Nb3TeI7 (space group P3m1), Te vacancy | r2SCAN+rVV10 with HSE06 band edges | PL FWHM (300 K, electron capture, initial charge +1): 0.25 eV